Calculated properties

tetragonal AgSrTeF [P4/nmm]; DFT (LDA); mean electron mass 0.21 electron masses